TiN (100), bare, MoO2Cl2 adsorbed on a full inhibitor layer of p-toluidine (bound by toluidine → C7H8N* + ½ H2; 5.6 per nm²), at a gas pressure of 10 Pa, in a 1.78 nm² simulation cell | transition-state theory on r²SCAN+rVV10 (remark: not checked against measurements; with estimated vibrations) | log10 of the equilibrium fractional coverage by the intact molecule, ignoring reactions (400 °C): -9.4